DFT results

When fcc Al symmetric tilt Σ5 (210)/[001] GB with Cd solute (site of lowest segregation energy, one solute atom per 0.89 nm²) is calculated with r²SCAN, the minimum Cd-Al distance from the solute is 2.97 Å and the V_Vor(Cd solute) is 20.3 Å^3.